TaN [P-62m], sulfur hopping between interstitial positions, at the rate-limiting saddle point for three-dimensional migration, S adjacent to 5 Ta and 4 N, host N shifted off the lattice sites, while at equilibrium S replaces one N and pushes it out by DFT (r2SCAN) -> d_min(S-Ta) 2.19 Å, d_min(S-N) 2.31 Å, off-centre distance of sulfur from the closest ideal nitrogen site (vacated) 1.21 Å, site-to-site distance d for the S jump 1.41 Å